transition-state theory on optB88-vdW//r²SCAN+rVV10 predicts that WF6 adsorbed on a full inhibitor layer of butanethiol (bound by BuSH → C4H9S* + ½ H2; 6.1 per nm²), less one molecule per cell, on bare tungsten(110) (cell footprint 1.48 nm²) (remark: not checked against measurements; the inhibitors move aside, over an unknown barrier; the reference layer relaxed to a lower form; with estimated vibrations) has a Arrhenius activation energy of molecular desorption (400 °C) of 1.68 eV, a log10 of the rate constant of molecular desorption in s⁻¹ (250 °C) of 1.5, a log10 of the rate constant of molecular desorption in s⁻¹ (400 °C) of 5.1 and a log10 of the rate constant of molecular desorption in s⁻¹ (550 °C) of 7.4.
transition-state theory on HSE06-D3(BJ)//r²SCAN+rVV10 gives the reaction O-[C3H9Si]* + SiH(NMe2)3 → O-SiH(NMe2)2* + [C3H9Si]NMe2 (SiH(NMe2)3 = tris(dimethylamino)silane) at a full inhibitor layer of (dimethylamino)trimethylsilane (bound by SiMe3(NMe2) + H* → SiC3H9* + C2H7N; 0.7 per nm²) on methylated amorphous SiO2 (a model of SiOCH), with 2.8 Si-CH3 and 1.4 OH per nm² (1.45 nm² cell, gas at 10 Pa) (remark: not checked against measurements; from a constrained structure, not a true saddle; one patch of a glass that a learned potential made; the slab may have a lower form; with estimated vibrations) a Arrhenius activation energy of the reaction from the adsorbed state (250 °C) of 2.07 eV, a log10 of the rate constant of the reaction from the adsorbed state in s⁻¹ (250 °C) of -8.9, a log10 of the reverse rate constant in s⁻¹ (250 °C) of -3.2 and a log10 of the reaction probability per collision (250 °C) of -20.2.
r²SCAN+rVV10 predicts that the reaction [C8H17O3P]* + HfCl4 → Cl* + [C8H17O3P]HfCl3* at a full inhibitor layer of octylphosphonic acid (bound by OctPO3H2 + OH* → PC8H17O3* + H* + H2O; 5.0 per nm²) on amorphous HfO2 with 6.7 OH per nm² (1.19 nm² cell) (remark: one patch of a glass that a learned potential made; the reference layer relaxed to a lower form) has a reacting Hf-O distance at the transition state (shorter of two) of 2.11 Å, a reacting Hf-O distance at the transition state (longer of two) of 3.16 Å, a reacting Cl-Hf distance at the transition state (shorter of two) of 2.47 Å and a reacting Cl-Hf distance at the transition state (longer of two) of 3.22 Å.
r²SCAN+rVV10 gives the reaction MoO2Cl2 → MoO2Cl* + Cl* at a full inhibitor layer of butanethiol (bound by BuSH → C4H9S* + ½ H2; 5.7 per nm²) on Ru(0001)-(2×2)-O (0.25 ML, hcp sites) (cell footprint 1.76 nm²) (remark: not checked against measurements; the inhibitors move aside, over an unknown barrier) a reaction energy (from the separated reactants to the adsorbed products) of 0.40 eV.
optB88-vdW//r²SCAN+rVV10 predicts that the reaction Ru(tmm)(CO)3 → C7H5O3Ru* + H* (by C-H scission, and then H2O leaves to the gas; Ru(tmm)(CO)3 = tricarbonyl(trimethylenemethane)ruthenium) at a full inhibitor layer of 3-hexyne (bound by hexyne + H* → C6H11*; 2.8 per nm²) on wurtzite-type CoO(0001) surface with a bridging OH coverage of 5.7 nm⁻² (model of the native oxide of Co) (cell footprint 1.40 nm²) (remark: not checked against measurements; an unconfirmed saddle; this method nearly closes the oxide's gap) has a transition-state energy (relative to the separated reactants) of 2.08 eV, an activation barrier (from the adsorbed state) of 2.59 eV and a shift of the transition-state energy by the inhibitor (inhibited less uninhibited surface, each at its best site) of 1.88 eV.
HSE06-D3(BJ)//r²SCAN+rVV10 predicts that the reaction Ru(EtCp)* + H2 → RuH* + EtCpH on amorphous WO3 with 4.1 OH per nm² (a model of tungsten's native oxide), carrying the product of O-H* + Ru(EtCp)(NC4H4) → O-Ru(EtCp)* + pyrrole (cell footprint 1.46 nm²) (remark: not checked against measurements; one patch of a glass that a learned potential made; the reference surface relaxed to a lower form) has a reaction energy (from the separated reactants to the adsorbed products) of 0.24 eV and a reaction energy (from the separated reactants to the separated products, with the surface annealed) of 2.98 eV.
rev-vdW-DF2//r²SCAN+rVV10 predicts that the reaction [C2H5S]* + Mo(CO)6 → [C2H5S]Mo(CO)5* + CO at a full inhibitor layer of ethanethiol (bound by EtSH → C2H5S* + ½ H2; 5.0 per nm²), less one molecule per cell, on pristine TiN(100) (cell footprint 1.78 nm²) (remark: not checked against measurements; other bonds change too) has a reaction energy (from the separated reactants to the adsorbed products) of 0.22 eV and a reaction energy (from the separated reactants to the separated products) of -0.20 eV.
RPBE//r²SCAN+rVV10 gives the reaction Mn(EtCp)2 → Mn(EtCp)* + EtCp* (Mn(EtCp)2 = bis(ethylcyclopentadienyl)manganese) on bare Cu(111) (0.88 nm² cell) (remark: not checked against measurements; the gas's spin state is unsure) a reaction energy (from the separated reactants to the adsorbed products) of 0.50 eV.